First-principles data

PBEsol gives tetragonal LiCa2SrBa (P4/mmm) (constrained to the BaSrCa2Cu lattice) an average DOS within approximately ±0.2 eV of the Fermi level of 1.435 states/eV per atom, a direction-averaged ω_p of 1.855 eV, an in-plane Drude plasma frequency of 1.840 eV, a Drude plasma energy ħω_p along the c axis of 1.884 eV, a ⟨ρλ⟩ (orientational average) of 29.47 10⁻¹⁶ Ω m² and a ρλ perpendicular to the c-axis of 29.97 10⁻¹⁶ Ω m².
r2SCAN predicts that B3N2P (C222) (remark: without LO-TO splitting) has a highest phonon wavenumber at q = 0 (without LO–TO splitting) of 1121 cm-1.
HSE06 gives monoclinic HgMg2O3 (C2/m) a volume of 11.8 Å³/atom.
optB88-vdW predicts that tetragonal AlW (I41/amd) (remark: doubtful: it includes the strain energy of another functional's geometry) has a total-energy difference E − E_P4/nmm of 80.84 meV per atom.
PBEsol gives tetragonal Ag3PdZr4 (P4/mmm) (remark: without LO-TO splitting) a highest phonon wavenumber at q = 0 (without LO–TO splitting) of 180 cm-1.
PBEsol predicts that rhombohedral Ga2Mg2O5 (R3m) has a theoretical energy gap of 2.44 eV.
r2SCAN predicts that Rb2TeBr4I2 (I4/m) has a static ε_r of 8.1.
rev-vdW-DF2 gives trigonal Sn3S2Se2Te2 (P3m1) a volume of 27.6 Å³/atom.
r2SCAN predicts that Pt2MgGa (P4/mmm) has a C33 of 213.6 GPa, a C44 of 72.54 GPa, a Poisson's ratio (Hill) of 0.337, an isotropic aggregate V_P of 4.234 km s⁻¹, a transverse wave speed c_T in a polycrystalline solid of 2.098 km s⁻¹ and a Debye temperature from elastic constants of 283.4 K.
HSE06 predicts that cubic SnIrRuMg (F-43m) has a theoretical energy gap of 0.00 eV.
r2SCAN gives monoclinic ordered Rb0.5K0.5O (C2/c) (+1.5% [001] uniaxial strain) a theoretical energy gap of 2.71 eV.
PBEsol predicts that HfRuTe (F-43m) (remark: doubtful: the gap is so narrow that the bands may be inverted) has a conduction-band effective mass of 0.14 mₑ.
AM05 gives cubic Ru4ZrMg (F-43m) a formation energy per atom of -0.09 eV per atom.
PBEsol gives monoclinic LaSO3Cl (P21/m) a bulk modulus B of 44 GPa.
r2SCAN predicts that VW (Amm2) (remark: doubtful) has an average DOS within approximately ±0.2 eV of the Fermi level of 0.931 states/eV per atom.
r2SCAN predicts that monoclinic Al2S3 (Cc) has an average distance between S and its 2 nearest neighbours of 2.257 Å.